Computed values

Crystal  Case  Theory  Remark  log10 of the fractional coverage of physisorbed or chemisorbed intact molecules in equilibrium with the gas at 250 °C, not counting reactions
clean (0001) facet of Ru  HfCl4 adsorbed on a full inhibitor layer of butylsilane (bound by SiH3(nBu) → SiC4H10* + H2; 6.3 per nm²), 1.57 nm² supercell, gas pressure 10 Pa  transition-state theory on optB88-vdW//r2SCAN+rVV10  not checked against measurements; the reference layer relaxed to a lower form; with estimated vibrations  -9.0
a-SiO₂ with a surface OH coverage of 4.1 per nm²  tricarbonyl(trimethylenemethane)ruthenium adsorbed on a full inhibitor layer of phenylphosphonic acid (bound by PhPO3H2 + OH* → PC6H6O3* + H2O; 3.4 per nm²), less one molecule per cell,, 1.45 nm² supercell, gas pressure 10 Pa  transition-state theory on HSE06-D3(BJ)//r2SCAN+rVV10  not checked against measurements; one patch of a glass that a learned potential made; the slab has a lower form; with estimated vibrations  -6.1
Cl-terminated Si(100)-(2×1), one Cl per surface dimer atom  MoCl5 adsorbed, 1.18 nm² supercell, gas pressure 10 Pa  transition-state theory on r2SCAN+rVV10  not checked against measurements  -9.6
Cu2O(100) with 5.6 bridging OH per nm² (a model of copper's native oxide), carrying the product of O-H* + Mo(NMe2)4 → O-Mo(NMe2)3* + HNMe2  H2 adsorbed, 1.43 nm² supercell, gas pressure 10 Pa  transition-state theory on r2SCAN+rVV10  not checked against measurements  -8.4
a-HfO₂ with a surface OH coverage of 6.7 per nm²  trichloro(cyclopentadienyl)hafnium adsorbed on a full inhibitor layer of butanethiol (bound by BuSH + OH* → C4H9S* + H2O; 3.3 per nm²), 1.19 nm² supercell, gas pressure 10 Pa  transition-state theory on r2SCAN+rVV10  not checked against measurements; one patch of a glass that a learned potential made; with estimated vibrations  -2.0
clean (100) surface of TiN  Mo(CO)6 adsorbed on a full inhibitor layer of methanethiol (bound by MeSH → CH3S* + ½ H2; 6.2 per nm²), 1.78 nm² supercell, gas pressure 10 Pa  transition-state theory on rev-vdW-DF2//r2SCAN+rVV10  not checked against measurements; with estimated vibrations  -10.2
bare cubic TaN(100), distorted  bis(dimethylamino)dimethylsilane adsorbed, 1.54 nm² cell, gas at 10 Pa  transition-state theory on rev-vdW-DF2//r2SCAN+rVV10  not checked against measurements; a structure isn't fully relaxed; its electronic state is in doubt; the ideal slab's distortion is peculiar to this cell  0.0
amorphous MoO₃ with an OH density of 4.1 nm⁻², as a model of native Mo oxide  tetrakis(dimethylamido)hafnium adsorbed on a full inhibitor layer of bis(dimethylamino)dimethylsilane (bound by SiMe2(NMe2)2 + H* → SiC4H12N* + C2H7N; 2.0 per nm²), 1.46 nm² supercell, gas pressure 10 Pa  transition-state theory on optB88-vdW//r2SCAN+rVV10  not checked against measurements; one patch of a glass that a learned potential made; with estimated vibrations  -3.5
a-Al₂O₃ (7.2 OH nm⁻²) holding the O-Ru(C₅H₅)* left by the reaction of bis(cyclopentadienyl)ruthenium with O-H*, which releases cyclopentadiene  H2 adsorbed, 1.11 nm² supercell, gas pressure 10 Pa  transition-state theory on optB88-vdW//r2SCAN+rVV10  not checked against measurements; a bond of the adsorbed molecule is much longer than in the gas; one patch of a glass that a learned potential made; the slab has a lower form  -10.2
clean (110) facet of W  HfCl4 adsorbed on a full inhibitor layer of phenylphosphonic acid (bound by PhPO3H2 → PC6H6O3* + ½ H2; 2.0 per nm²), 1.48 nm² supercell, gas pressure 10 Pa  transition-state theory on optB88-vdW//r2SCAN+rVV10  not checked against measurements; with estimated vibrations  -2.0
clean (111) facet of Cu  HfCl4 adsorbed on a full inhibitor layer of thiophene (bound by thiophene → C4H3S* + ½ H2; 4.7 per nm²), less one molecule per cell,, 1.48 nm² supercell, gas pressure 10 Pa  transition-state theory on optB88-vdW//r2SCAN+rVV10  not checked against measurements; the inhibitors move aside, over an unknown barrier; with estimated vibrations  -9.2
clean C54-TiSi₂(001)  HfCl4 adsorbed on a full inhibitor layer of pyridine (bound by pyridine → C5H4N* + H*; 3.8 per nm²), less one molecule per cell,, 1.57 nm² supercell, gas pressure 10 Pa  transition-state theory on rev-vdW-DF2//r2SCAN+rVV10  not checked against measurements; the slab has a lower form; with estimated vibrations  0.0
amorphous WO3 with 4.1 OH per nm² (a model of tungsten's native oxide), carrying the product of O-H* + Ru(cymene)(chd) → O-Ru(chd)(cymene·H)*  H2 adsorbed, 1.46 nm² supercell, gas pressure 10 Pa  transition-state theory on ωB97M-V//r2SCAN+rVV10  not checked against measurements; one patch of a glass that a learned potential made  -7.0
amorphous Si₃N₄ with surface densities of 4.3 NH₂ and 4.3 NH per nm²  tricarbonyl(trimethylenemethane)ruthenium adsorbed on a full inhibitor layer of octylphosphonic acid (bound by OctPO3H2 + NH2* → PC8H18O3* + NH3; 4.3 per nm²), less one molecule per cell,, 1.16 nm² supercell, gas pressure 10 Pa  transition-state theory on optB88-vdW//r2SCAN+rVV10  not checked against measurements; energies may be too low, as the slab itself rearranged; one patch of a glass that a learned potential made; the reference layer relaxed to a lower form; the slab has a lower form; with estimated vibrations  -5.4
Si₀.₅Ge₀.₅(100)-(2×1) slab with one H adsorbed on each atom of the surface dimers  (cyclopentadienyl)tris(dimethylamido)hafnium adsorbed, 1.22 nm² supercell, gas pressure 10 Pa  transition-state theory on ωB97M-V//r2SCAN+rVV10  not checked against measurements; one random arrangement of the alloy  -8.0
hydroxylated (0001) surface of hexagonal La₂O₃ with 10.0 OH groups per nm²  HfCl4 adsorbed on a full inhibitor layer of butanethiol (bound by BuSH + OH* → C4H9S* + H2O; 5.8 per nm²), 1.20 nm² supercell, gas pressure 10 Pa  transition-state theory on r2SCAN+rVV10  not checked against measurements; the slab has a lower form; the surface has many forms, and lower ones may exist; with estimated vibrations  -10.1
w-CoO(0001) with a bridging OH density of 5.7 × 10¹⁴ cm⁻² (Co native oxide model)  HfCl4 adsorbed on a full inhibitor layer of butanethiol (bound by BuSH + OH* → C4H9S* + H2O; 5.7 per nm²), less one molecule per cell,, 1.40 nm² supercell, gas pressure 10 Pa  transition-state theory on rev-vdW-DF2//r2SCAN+rVV10  not checked against measurements; this method nearly closes the oxide's gap; with estimated vibrations  -8.6
hydroxylated rutile SnO₂(110) (4.7 terminal and 4.7 bridging OH per nm²)  MoF6 adsorbed, 1.29 nm² supercell, gas pressure 10 Pa  transition-state theory on HSE06-D3(BJ)//r2SCAN+rVV10  not checked against measurements; includes a surface proton's move; sensitive to the slab's thickness  -1.5
a-TiO₂ with a surface OH coverage of 4.1 per nm²  TiCl4 adsorbed on a full inhibitor layer of (dimethylamino)trimethylsilane (bound by SiMe3(NMe2) + H* → SiC3H9* + C2H7N; 3.4 per nm²), 1.46 nm² supercell, gas pressure 10 Pa  transition-state theory on HSE06-D3(BJ)//r2SCAN+rVV10  not checked against measurements; one patch of a glass that a learned potential made; with estimated vibrations  -2.0